Calculations on an O vacancy in amorphous In-Ga-Zn oxide (In:Ga:Zn = 1:1:2) (162-atom sample no. 2) with HSE06 hybrid DFT (remark: a learned potential made the glass; not checked against measurements; the RPA puts such levels lower in energy) yield a trap depth below EC of the (+2/0) level, with the energetically preferred site taken for each charge of -0.19 eV.